compound	space group	case	method	remark	result
Rh4P4Se3S	#146	-	BEEF-vdW	-	volume 17 Å³ per atom
Cu2In2Sb	C2/m	Ni substituting for Cu, 1 in 12	HSE06 hybrid DFT	-	D(E) averaged from about 0.4 eV below to about 0.4 eV above E_F 0.304 states/eV per atom
In3AlN3P	#156	nitrogen-site oxygen (next to 1 Al), 1 in 12	SevenNet-0 (machine-learned potential)	-	substitution energy E_sub -2.7 eV
Ir-In-Al compound Ir3InAl2	#123	neutral iridium-on-aluminum antisite defect, 24-atom cell	r2SCAN+SOC	-	D(E) averaged from about 0.4 eV below to about 0.4 eV above E_F 0.339 states/eV per atom
yttrium gallium germanide (Y2GaGe2)	#12	-	DFT (PBEsol)	-	bulk modulus B_0 83 GPa
rubidium chromium iodide (RbCrI3)	#2	neutral rubidium vacancy, 30-atom cell	DFT (PBEsol)	-	calculated max. energy gap near E_F 0.630 eV; calculated electronic gap between occupied and empty levels 0.000 eV
Tl3TiOF5	#1	titanium-site niobium, 1 in 4	r2SCAN+rVV10	-	net spin magnetization integrated over the cell 1 μ_B; largest single-site spin moment (m_max) 0.478 μ_B
Ti3Al	Pmmn	(100) surface, 9.2 Å film	PET-OMat-S (machine-learned potential)	-	surface energy σ 1.7 J m-2
TiHf5C5N	P2/m	neutral N interstitial, 24-atom cell	r2SCAN meta-GGA	-	maximum atomic displacement in the host lattice 0.649 Å
La2GeS5(100) surface	#55	3.9 Å film	HSE12	-	CBM depth below vacuum 4.9 eV
Ta2Se3S3	#6	-	OFR2	-	D(E) averaged from about 0.4 eV below to about 0.4 eV above E_F 0.190 states/eV per atom
copper manganese telluride (Cu4MnTe4)	#121	(001) slab, 5.9 Å film	BEEF-vdW	-	calculated band gap 0.0 eV
MoSi2-type Au2Al	-	aluminum-site manganese, 1 in 9	HSEsol	-	D(E) averaged from about 0.4 eV below to about 0.4 eV above E_F 0.206 states/eV per atom; spin polarization near E_F 2.30 %; net spin magnetization integrated over the cell 4.334 μ_B; largest single-site spin moment (m_max) 4.399 μ_B
Au-Ag-Cu-In compound AuAgCuIn3	#12	(110) slab, 4.7 Å film	r2SCAN meta-GGA	-	calculated band gap 0.0 eV
W3MoS2Se6	Cm	-	HSE06+D3(BJ)	-	calculated max. energy gap near E_F 1.450 eV; calculated electronic gap between occupied and empty levels 1.450 eV
lithium beryllium arsenide (LiBeAs)	#186	(11-20) slab, 3.8 Å film	r2SCAN+D4	doubtful: it includes the strain energy of another functional's geometry	surface energy σ 0.8 J m-2
InGaS2Se(010) surface	#8	3.8 Å film	DFT (PBEsol)	-	CBM depth below vacuum 3.9 eV
Pb3CdSSe3(010) surface	#8	4.2 Å film	DFT-LDA	-	CBM depth below vacuum 3.3 eV
NaBa3Ta2O9	P-3m1	neutral O vacancy (next to 1 Ta), 45-atom cell	HSE06 hybrid DFT	-	D(E) averaged from about 0.4 eV below to about 0.4 eV above E_F 0.413 states/eV per atom
Ni-Au-Sn compound Ni2AuSn4	#166	gold-site zinc, 1 in 4	DFT (PBEsol)	-	D(E) averaged from about 0.4 eV below to about 0.4 eV above E_F 0.387 states/eV per atom
Fe6SiGe	#123	-	WC	-	magnetic moment per atom 1.3 Bohr magnetons per atom
Cd2HgSSe2(100) surface	#36	12.8 Å film	HISS+SOC	-	calculated band gap 2.1 eV
Cs2CeCl6	Fm-3m	(111) surface, 18.3 Å film	DFT-LDA	-	ionisation energy 7.2 eV
Ti-Mo compound TiMo	#59	(010) slab, 8.9 Å film	EAM (force field)	-	surface energy σ 1.7 J m-2